First-principles data

compound, symmetry, functional, remark, highest optical phonon frequency at Γ [cm^-1]
ordered HgS0.5Te0.5, P63mc, r²SCAN, without LO-TO splitting, 254
ordered Sn0.5Ge0.25Si0.25, P-4m2, PBE+D3(BJ), without LO-TO splitting, 322
Bi2OSI2, P-4m2, MACE-MPA-0+D3(BJ) (machine-learned potential), without LO-TO splitting, 325
Al3 Cu1, P4/mmm, PET-OMat-S (machine-learned potential), without LO-TO splitting, 289